{"compound": "Ti substituting for Al at the coincidence interface of NiAl(110) with Si-terminated 3C-SiC(111)", "system": "one solute atom per 1.16 nm², matched at 10:14 surface cells, rotated by 10.9°, SiC strained by 1.4% and -0.6%", "method": "r²SCAN", "remark": "not checked against measurements; an idealized interface, with no sites tried inside the SiC", "free-surface segregation energy from a substitutional site in bulk NiAl (negative if bound) (solute on the NiAl fracture surface) [eV]": -0.24}